Calculated properties

- clean Cu2O(111) surface, surface Cu atom (bonded to O; 2.8 Å below the adsorbate-free surface's top heavy atom) beside the adsorbed product of the step HfCl4 → HfCl3* + Cl*, at a coverage of 0.81/nm²: r2SCAN ΔSCF on r2SCAN+rVV10 geometries (remark: its lab check passed, but had no case like this; another termination may be more stable; the surface is metastable, as it has a lower form; the product may have lower forms; less sure for a transition metal in a compound) initial-state part of BE(Cu 2p3/2) − BE(substrate Cu 2p3/2) -0.05 eV